Compound  Symmetry  Method  Remark  Total magnetic moment per atom [μB/atom]
indium tin antimonide (InSn₃Sb)  #12  r2SCAN+rVV10  -  0.00
LuIrO4  Cmc21  DFT (r2SCAN)  the magnetic order is undecided  0.00
K2Mn7Fe4O20(OH)2  P-1  r2SCAN+U  the magnetic order is undecided  0.03
NiRuTe4  P-1  DFT (r2SCAN)  -  0.00
ZnGa2TiO6  R3  DFT (r2SCAN)  -  0.00
lithium titanium molybdenum sulfide (LiTiMoS₄)  #74  DFT (r2SCAN)  -  0.00
Ca3SnO4  P21/m  DFT (r2SCAN)  -  0.00
iridium germanide (Ir₄Ge₃)  #220  DFT (r2SCAN)  -  0.00
scandium nickel arsenide (ScNiAs)  #216  DFT (r2SCAN)  -  0.00
Bi2PoTe2  P21/m  r2SCAN+rVV10  -  0.00
La3ZrN4  R-3m  DFT (r2SCAN)  -  0.00
CaTiVCoCu  #63  DFT (r2SCAN)  -  0.00